DFT results

Compound	Symmetry	Case	Method	Shortest interatomic distance from Al in the bulk crystal (charge state -1) [Å]	Löwdin partial charge of Al in the bulk for the -1 charge state [e]
SiC	F-43m	Al on Si's site at the Si core of the 90° Shockley partial, Burgers vector 1/6⟨112⟩, line along ⟨110⟩, glide plane (111), core structure: glide set, with the double-period reconstruction, one defect per 12.3 Å of line	r2SCAN	1.97	0.82